Simulation summary

Within HSE06, a Ga-site vacancy close to the interface of SiO2 on the polar Al0.25Ga0.75N faces (d = 5.8 Å from interface 1 on the Al0.25Ga0.75N side, metal-polar Al0.25Ga0.75N (0001) contacting SiO2, 4×N coordination) (remark: one site in one model; not converged with the cell's size; an unsure charge correction; this method missed its lab check) is found to have an effective correlation energy U (charge -1) of 0.43 eV and an effective correlation energy U (charge -2) of 0.35 eV. Within TASK, interstitial O near SiO2 on the (0001) and (000-1) faces of 4H-SiC (4.9 Å from interface 2 into the 4H-SiC, C-face (000-1) 4H-SiC in contact with SiO2, 1×C + 2×Si bonds for Q = +2, 3×Si bonds for Q = -2) (remark: one site in one model; the same calculation in HSE06 missed its lab check) is found to have an effective correlation energy U (charge +1) of 0.16 eV, an effective correlation energy U (charge 0) of 3.52 eV and an effective correlation energy U (charge -1) of -1.47 eV.